Calculated properties

| Formula | Symmetry | Theory | Formation energy [eV/atom] |
|---|---|---|---|
| TaMo3Se2S6 | Pmm2 | r²SCAN+rVV10 | -0.98 |